gaseous Zn(NEtMe), name: (ethylmethylamido)zinc by binary-encounter-Bethe (BEB) theory on Hartree-Fock orbitals with an ωB97M-V threshold (remark: not checked against measurements) => total EI cross section (8 eV) 0.132 Å², total EI cross section (10 eV) 0.897 Å², total EI cross section (12 eV) 1.60 Å², total EI cross section (15 eV) 2.91 Å²
indium zinc oxide (amorphous, 1 In per 3 Zn), Zn atom (bonded to 4 O; 2.51 Å from the defect) at interstitial H (charge +1; as a hydroxyl; nearest metals Zn at 2.3 Å, Zn at 2.4 Å, Zn at 2.5 Å, Zn at 2.8 Å and In at 3.3 Å) by r2SCAN (remark: not checked against measurements; a learned potential made the glass; includes a lasting rearrangement of the glass; without the cell's charged background, about 0.2 eV higher per unit of positive charge; with the core hole its sign may differ) => Zn 1s XPS binding energy shift (initial-state approximation) referenced to the mean of all Zn sites in the defect-free film -0.54 eV, Zn 1s binding energy shift without final-state effects, relative to the same atom in the absence of the defect 0.02 eV
α-cristobalite SiO2(101) with 4.9 single silanols per nm², band of the C-C stretch of CH bonded to two C and Hf (the higher in wavenumber of 2 such; 4 modes per cell) at the reacting site after the step O-H* + HfCp2Me2 → O-Hf(C5H5)2Me* + CH4, 1.6 nm² cell by PBEsol (remark: not checked against measurements; the product may have lower forms) => absolute IR intensity A per cell (E-field perpendicular to the surface) 1.6 km/mol
Al₃Ni₂ (#164), vacancy-assisted palladium migration, on the Al sublattice, in a pair with one Al vacancy by r2SCAN (remark: this method missed its lab check) => E_a for diffusion at constant c_v 0.87 eV